DFT results

r2SCAN+rVV10 predicts that ClISr (No. 62) (gap: HSE06, wavelength: 589, thickness: 500) has a calculated Kane energy at the minimum direct band gap of 0.00 eV.
r2SCAN+U+rVV10 gives CuMnO2 (C2/m) (gap: own, wavelength: 589, thickness: 500) a calculated energy of the absorption threshold above the fundamental gap of 0.26 eV, a calculated Kane energy at the minimum direct band gap of 0.26 eV, an index of refraction at 589 nm of 2.87 and a Δn(589 nm) of 1.110.